PBEsol+D3(BJ) predicts that InB5P3Sb3 [P3m1] (remark: doubtful: it includes the strain energy of another functional's geometry) has a formation energy of 0.10 eV/atom.
PET-OMAD-S (machine-learned potential) gives Hf3C2N [I4/mmm] a formation energy of -1.38 eV/atom.
rSCAN gives Ta2WTi2C5 (tantalum tungsten titanium carbide) [P3m1] (remark: doubtful: it includes the strain energy of another functional's geometry) a formation energy of -0.29 eV/atom.
HSE06+D3(BJ) predicts that HfW3Se7Te [P3m1] has a formation energy of -0.68 eV/atom.
SevenNet-l3i5 (machine-learned potential) predicts that ordered In0.4Ga0.6As [I-4m2] has a formation energy of -0.29 eV/atom.
DFT-PBEsol gives ordered ZnSe0.25Te0.75 [R3m] a formation energy of -0.45 eV/atom.
PET-OMat-S (machine-learned potential) predicts that Bi3Ga3Cd3SeS2 [Cm] has a formation energy of -0.28 eV/atom.
WC predicts that NiSi2 (nickel silicide) [P4/mmm] has a formation energy of -0.25 eV/atom. As measured, NiSi2 (CaF2 type, Fm-3m) has a formation enthalpy of -20.7 kcal/mol, or -0.299 eV/atom.
DFT (r2SCAN) predicts that Si3GeN4O2 [P1] has a formation energy of -1.47 eV/atom.
GAM gives intermetallic CaMgScAg3 [I4/mmm] a formation energy of -0.08 eV/atom.
LAK predicts that LaNiAl3 [I-4m2] (remark: doubtful: it includes the strain energy of another functional's geometry) has a formation energy of -0.46 eV/atom.
MS2 predicts that GaMgTlI2Br4 [C2] (remark: doubtful: it includes the strain energy of another functional's geometry) has a formation energy of -1.01 eV/atom.